DFT results

bare β-Si3N4(0001) slab, etch step NF3(g) → 3 F (each on 1 Si) + N (on 1 N), with the surface's Si-N parted (NF3 breaking its N-F bond), 1.50 nm² surface cell | HSE06-D3(BJ)//r2SCAN+rVV10 (remark: the surface is metastable, as it has a lower form) | calculated HOMO–LUMO gap of the thin slab before the step, including surface states: 3.77 eV | vacuum-aligned HOMO level of the starting slab: -6.76 eV | E_LUMO (slab, before reaction, vs. vacuum): -2.99 eV | calculated gap between the highest occupied and lowest unoccupied levels of the thin slab with adsorbed products, including surface states: 2.88 eV
hydroxylated monoclinic ZrO2(-111), with 2.3 terminal OH, 2.3 bridging OH and 2.3 H2O per nm², reaction O-H* + HfCl4 → O-HfCl3* + HCl (first ligand exchange), 1.33 nm² supercell | HSE06-D3(BJ)//r2SCAN+rVV10 | calculated HOMO–LUMO gap of the thin slab before reaction (including surface states): 5.58 eV | vacuum-referenced highest occupied level of the unreacted slab: -7.37 eV | pre-reaction slab LUMO (vs. vacuum): -1.79 eV | calculated thin-slab band gap including surface states at the transition state: 5.52 eV | calculated thin-slab Eg including surface states after reaction and desorption of any gaseous byproduct: 5.55 eV | position of the slab's highest filled level on the vacuum scale following the reaction and release of any volatile product: -8.32 eV
Si(100)-(2×1):F with one F per dimer atom, etch step (*Si)SiF3 + Cl2(g) → *SiCl + SiClF3(g) (Cl2 breaking the last Si-Si back bond; once the site has reacted with 2 F2), 1.18 nm² surface cell | HSE06-D3(BJ)//r2SCAN+rVV10 (remark: its k-points omit Γ, so the gap may be too wide; may include the relief of strain in an etched pit) | calculated band gap Eg of the thin slab after reaction (surface states included, any gas-phase product removed): 2.03 eV | highest occupied orbital energy ε_HOMO of the slab relative to E_vac (post-step, any volatile product removed): -7.16 eV | position of the slab's lowest empty electronic level after the step and loss of any gaseous product (vacuum level set to zero): -5.12 eV
α-cristobalite SiO2(101) with 4.9 single silanols per nm², etch step (*O)3Si(SH) + HF(g) → (*O)2SiF(SH) + *OH (HF breaking the Si-O back bond), 1.63 nm² cell | HSE06-D3(BJ)//r2SCAN+rVV10 | calculated HOMO–LUMO gap of the thin slab before the step, including surface states: 6.45 eV | vacuum-aligned HOMO level of the starting slab: -7.90 eV | E_LUMO (slab, before reaction, vs. vacuum): -1.45 eV | calculated gap between the highest occupied and lowest unoccupied levels of the thin slab with adsorbed products, including surface states: 6.61 eV
H-covered 4H-SiC(0001) with one adatom bound to each topmost Si, etch step (*C)3SiH + F2(g) → (*C)2SiHF + *CF (F2 breaking the Si-C back bond), 0.98 nm² surface cell | HSE06-D3(BJ)//r2SCAN+rVV10 (remark: on the hexagonally stacked one of this polytype's two terraces) | calculated HOMO–LUMO gap of the thin slab before the step, including surface states: 3.44 eV | vacuum-aligned HOMO level of the starting slab: -6.51 eV | E_LUMO (slab, before reaction, vs. vacuum): -3.07 eV
NH2/H-terminated GaN(10-10) (one NH2 per surface Ga, one H per surface N), reaction N-GaMe2* + NH2 → N-GaMe(CH2)* + NH3 (hydrogen abstraction by a radical; following N-H* + GaMe3 → N-GaMe2* + CH4; the grafted Ga is bonded to one N and one NH2 of the surface), 0.99 nm² supercell | HSE06-D3(BJ)//r2SCAN+rVV10 | calculated HOMO–LUMO gap of the thin slab before reaction (including surface states): 3.57 eV | vacuum-referenced highest occupied level of the unreacted slab: -5.83 eV | pre-reaction slab LUMO (vs. vacuum): -2.27 eV | calculated thin-slab band gap including surface states at the transition state: 2.76 eV | calculated thin-slab Eg including surface states after reaction and desorption of any gaseous byproduct: 3.53 eV | position of the slab's highest filled level on the vacuum scale following the reaction and release of any volatile product: -5.81 eV
hydrogen-terminated Si(001)-2×1 surface, neutral Pb atom on Si's site, 2.36 nm² supercell | HSE06-D3(BJ)//r2SCAN+rVV10 (remark: its k-points omit Γ, so the gap may be too wide) | calculated gap of the thin slab with its surface states (with Pb in the top atomic layer): 1.77 eV | highest occupied level of the slab (with Pb in the top atomic layer, relative to vacuum): -5.25 eV | lowest unoccupied level of the slab (with Pb in the top atomic layer, relative to vacuum): -3.48 eV | calculated gap of the thin slab with its surface states (with Pb in the second atomic layer): 1.77 eV | highest occupied level of the slab (with Pb in the second atomic layer, relative to vacuum): -5.22 eV | lowest unoccupied level of the slab (with Pb in the second atomic layer, relative to vacuum): -3.45 eV
otherwise H-terminated Si(110), reaction Si2H5* + H* → SiH2* + SiH4(g) (elimination from an adsorbed fragment; the group's SiH3 leaves with the other site's H, and its Si atom bonds to that site) at two bonded surface atoms (Ge-Si2H5 and Ge-H), 1.25 nm² supercell | HSE06-D3(BJ)//r2SCAN+rVV10 (remark: its k-points omit Γ, so the gap may be too wide) | calculated HOMO–LUMO gap of the thin slab before reaction (including surface states): 2.48 eV | vacuum-referenced highest occupied level of the unreacted slab: -5.54 eV | pre-reaction slab LUMO (vs. vacuum): -3.06 eV | calculated thin-slab band gap including surface states at the transition state: 1.10 eV | calculated thin-slab Eg including surface states after reaction and desorption of any gaseous byproduct: 2.15 eV | position of the slab's highest filled level on the vacuum scale following the reaction and release of any volatile product: -5.15 eV
clean AlN(11-20), neutral P atom on N's site, 1.07 nm² cell | HSE06-D3(BJ)//r2SCAN+rVV10 (remark: its k-points omit Γ, so the gap may be too wide) | calculated gap of the thin slab with its surface states (with P in the top atomic layer): 4.51 eV | highest occupied level of the slab (with P in the top atomic layer, relative to vacuum): -6.54 eV | lowest unoccupied level of the slab (with P in the top atomic layer, relative to vacuum): -2.02 eV | calculated gap of the thin slab with its surface states (with P in the second atomic layer): 4.00 eV | highest occupied level of the slab (with P in the second atomic layer, relative to vacuum): -5.89 eV | lowest unoccupied level of the slab (with P in the second atomic layer, relative to vacuum): -1.88 eV
(0001) surface of AlN with 3/4 of the first-layer aluminum atoms bonded to NH2 and 1/4 to NH3, etch step *Al + *NH2 + HF(g) + H2O(g) → *Al-F + H2O(g) + NH3(g) (HF turning NH2 into NH3, with H2O as the proton's relay), 1.00 nm² surface cell | HSE06-D3(BJ)//r2SCAN+rVV10 (remark: one edge is a state of the slab's back; the polar slab has an unscreened field) | calculated HOMO–LUMO gap of the thin slab before the step, including surface states: 3.42 eV | vacuum-aligned HOMO level of the starting slab: -5.89 eV | E_LUMO (slab, before reaction, vs. vacuum): -2.47 eV | calculated band gap Eg of the thin slab after reaction (surface states included, any gas-phase product removed): 3.25 eV | highest occupied orbital energy ε_HOMO of the slab relative to E_vac (post-step, any volatile product removed): -6.06 eV | position of the slab's lowest empty electronic level after the step and loss of any gaseous product (vacuum level set to zero): -2.81 eV
SiC (4H polytype, (000-1) face, H-covered), neutral Ge atom on Si's site, 0.98 nm² supercell | r2SCAN+rVV10 (remark: its k-points omit Γ, so the gap may be too wide) | calculated gap of the thin slab with its surface states (with Ge in the sixth atomic layer): 3.15 eV
Ge(111), with one H on each top Ge atom, etch step (*Ge)3GeH + HF(g) + H2O(g) → (*Ge)3GeF + H2(g) + H2O(g) (HF replacing H, with H2O as the proton's relay), 1.25 nm² cell | r2SCAN+rVV10 (remark: its k-points omit Γ, so the gap may be too wide) | calculated HOMO–LUMO gap of the thin slab before the step, including surface states: 1.49 eV | calculated band gap of the thin slab at the transition state, including surface states: 1.47 eV | calculated band gap Eg of the thin slab after reaction (surface states included, any gas-phase product removed): 1.48 eV
fluorinated α-Al2O3(0001), with 15.3 bridging F per nm², etch step *AlF3 + *O + HF(g) + H2O(g) → *AlF3-F + *O-H + H2O(g) (HF splitting its H-F bond over AlF3 and O, with H2O as the proton's relay), 1.37 nm² cell | HSE06-D3(BJ)//r2SCAN+rVV10 (remark: a surface atom is also pulled from its site) | calculated band gap Eg of the thin slab after reaction (surface states included, any gas-phase product removed): 7.88 eV | highest occupied orbital energy ε_HOMO of the slab relative to E_vac (post-step, any volatile product removed): -9.55 eV | position of the slab's lowest empty electronic level after the step and loss of any gaseous product (vacuum level set to zero): -1.67 eV
OH-functionalized amorphous InGaZnO4 (6.9 groups/nm²), reaction O-H* + AlMe2(OiPr) → O-AlMe(OiPr)* + CH4 (first ligand exchange), 1.16 nm² supercell | HSE06-D3(BJ)//r2SCAN+rVV10 (remark: one patch of a glass that a learned potential made) | calculated HOMO–LUMO gap of the thin slab before reaction (including surface states): 3.01 eV | vacuum-referenced highest occupied level of the unreacted slab: -6.69 eV | pre-reaction slab LUMO (vs. vacuum): -3.68 eV | calculated thin-slab Eg including surface states after reaction and desorption of any gaseous byproduct: 2.94 eV | position of the slab's highest filled level on the vacuum scale following the reaction and release of any volatile product: -6.57 eV | slab ε_LUMO referenced to the vacuum level (after the step, any evolved gas removed): -3.63 eV
ZnO(10-10) (wurtzite, P6_3mc, clean surface), etch step CHF3(g) → CHF2 (on 1 O) + F (on 2 Zn) (CHF3 breaking its C-F bond), 1.34 nm² surface cell | r2SCAN+rVV10 | calculated HOMO–LUMO gap of the thin slab before the step, including surface states: 1.23 eV | calculated band gap of the thin slab at the transition state, including surface states: 1.23 eV | calculated gap between the highest occupied and lowest unoccupied levels of the thin slab with adsorbed products, including surface states: 1.22 eV
H-covered Si(110), neutral In atom on Si's site, 1.25 nm² cell | r2SCAN+rVV10 (remark: its k-points omit Γ, so the gap may be too wide) | calculated gap of the thin slab with its surface states (with In in the third atomic layer): 0.10 eV | calculated gap of the thin slab with its surface states (with In in the fourth atomic layer): 0.09 eV | calculated gap of the thin slab with its surface states (with In in the sixth atomic layer): 0.09 eV | calculated gap of the thin slab with its surface states (with In in the top atomic layer, without that site's H): 1.44 eV
amorphous Si2N2O with NH2, OH and NH surface densities of 1.7, 3.4 and 3.4 nm⁻², respectively, etch step (*NH)(*O)SiF2 + HCl(g) → (*O)SiClF2···*NH2 (HCl adding across the Si-N back bond; once the site has reacted with 1 HF), Si center with initial d(Si–F) = 1.58, 1.60 Å, d(Si–O) = 1.62 Å and d(Si–N) = 1.68 Å, cell area 1.18 nm² | r2SCAN+rVV10 (remark: one patch of a glass that a learned potential made; one site of one small amorphous model; other bonds change too; the saddle covers only a later part of the step; the surface is metastable, as it has a lower form) | calculated band gap of the thin slab at the transition state, including surface states: 4.41 eV
hydroxylated β-Ga2O3(010), with 5.8 terminal OH and 5.8 bridging OH per nm², etch step HCl(g) → Cl (on 1 Ga) + H (on 1 OH) (HCl splitting its H-Cl bond, starting over Ga and O), 1.37 nm² surface cell | HSE06-D3(BJ)//r2SCAN+rVV10 | calculated HOMO–LUMO gap of the thin slab before the step, including surface states: 4.62 eV | vacuum-aligned HOMO level of the starting slab: -7.80 eV | E_LUMO (slab, before reaction, vs. vacuum): -3.18 eV | calculated gap between the highest occupied and lowest unoccupied levels of the thin slab with adsorbed products, including surface states: 4.24 eV
adsorbate-free InP(110), reaction AsH2C(CH3)3(g) → AsHC(CH3)3* + H* (dissociative adsorption; AsHC(CH3)3 goes to the In atom and H to the P atom) at two top atoms that surface each other across a trough (bare In and bare P), 1.47 nm² supercell | HSE06-D3(BJ)//r2SCAN+rVV10 (remark: its k-points omit Γ, so the gap may be too wide) | calculated HOMO–LUMO gap of the thin slab before reaction (including surface states): 2.37 eV | vacuum-referenced highest occupied level of the unreacted slab: -5.83 eV | pre-reaction slab LUMO (vs. vacuum): -3.46 eV | calculated thin-slab band gap including surface states at the transition state: 2.22 eV | calculated gap between the highest occupied and lowest unoccupied levels of the thin slab bearing the adsorbed products (surface states included): 2.14 eV
otherwise H-covered diamond(111), reaction CH3* → CH2* + H* (decomposition of an adsorbed fragment; the group's H moves to a surface C atom that is two bonds from its site) at two neighbouring top atoms (C-CH3 and bare C), 0.88 nm² supercell | HSE06-D3(BJ)//r2SCAN+rVV10 (remark: its k-points omit Γ, so the gap may be too wide) | calculated HOMO–LUMO gap of the thin slab before reaction (including surface states): 3.01 eV | vacuum-referenced highest occupied level of the unreacted slab: -4.44 eV | pre-reaction slab LUMO (vs. vacuum): -1.43 eV | calculated thin-slab band gap including surface states at the transition state: 2.35 eV | calculated gap between the highest occupied and lowest unoccupied levels of the thin slab bearing the adsorbed products (surface states included): 2.82 eV
adsorbate-free AlN(11-20), neutral Ge atom on Al's site, 1.07 nm² supercell | HSE06-D3(BJ)//r2SCAN+rVV10 (remark: its k-points omit Γ, so the gap may be too wide; the reference has a trapped carrier, so it depends on that one's depth) | calculated gap of the thin slab with its surface states (with Ge in the third atomic layer): 1.35 eV | highest occupied level of the slab (with Ge in the third atomic layer, relative to vacuum): -3.56 eV | lowest unoccupied level of the slab (with Ge in the third atomic layer, relative to vacuum): -2.21 eV | calculated gap of the thin slab with its surface states (with Ge in the fourth atomic layer): 1.12 eV | highest occupied level of the slab (with Ge in the fourth atomic layer, relative to vacuum): -3.38 eV | lowest unoccupied level of the slab (with Ge in the fourth atomic layer, relative to vacuum): -2.26 eV